formula & case & method & remark & result \\
\hline
amorphous InGaZnO4 (cooled at 270 K/ps) & O atom (bonded to 2 Ga and 1 Zn; 3.95 Å from the defect) at an O vacancy holding two H (charge +2; as one H on metal and a hydroxyl; the missing O was bonded to 1 In, 1 Ga and 2 Zn; nearest metals Ga at 1.8 Å, In at 2.1 Å, Zn at 2.4 Å, Zn at 2.5 Å and In at 3.5 Å) & r2SCAN meta-GGA & such values missed their lab check; a learned potential made the glass & oxygen-17 quadrupolar coupling C_Q -3.80 MHz; quadrupole asymmetry parameter η 0.68 \\
amorphous phase of In-Ga-Zn-O with 1:3:2 cation stoichiometry & O atom (bonded to 2 Ga and 1 Zn; 3.39 Å from the defect) at interstitial H (charge -1; as H on metal; nearest metals Zn at 1.6 Å, In at 2.1 Å, Ga at 2.4 Å, Ga at 3.1 Å and Ga at 3.2 Å) & LAK on r²SCAN geometries & such values missed their lab check; a learned potential made the glass; usually not the lowest form at this charge; includes a lasting rearrangement of the glass & oxygen-17 quadrupolar coupling C_Q 5.41 MHz \\
amorphous Ga2O3 & O atom (bonded to 4 Ga; 3.23 Å from the defect) at an O vacancy (charge 0; the missing O was bonded to 4 Ga; nearest metals Ga at 1.4 Å, Ga at 2.0 Å, Ga at 2.1 Å, Ga at 2.2 Å and Ga at 3.4 Å) & HSE06 on r²SCAN geometries & such values missed their lab check; a learned potential made the glass & oxygen-17 quadrupolar coupling C_Q -2.18 MHz \\
amorphous phase of In-Ga-Zn-O with 2:1:1 cation stoichiometry & O atom (bonded to 2 In and 2 Zn at 1.95 to 2.17 Å), quenched sample no. 6, free of defects & LAK on r²SCAN geometries & such values missed their lab check; a learned potential made the glass & oxygen-17 quadrupolar coupling C_Q -1.89 MHz \\